Ti2SeS (Imm2, no. 44), (100) biaxial strain, ε = -0.75% by DFT (LDA) -> mean Fermi velocity 2.355 10⁵ m/s, energy relative to the unstrained cell 1.708 meV/atom, mean in-plane stress, positive in tension -2.395 GPa
delta-TaN (Fm-3m) by revPBE -> mean Fermi velocity 10.22 10⁵ m/s
simple cubic Bi (Pm-3m) by DFT-PBEsol (remark: doubtful) -> mean Fermi velocity 16.13 10⁵ m/s
Ti2Ag (I4/mmm), at 1.5 GPa by DFT-PBE -> mean Fermi velocity 3.274 10⁵ m/s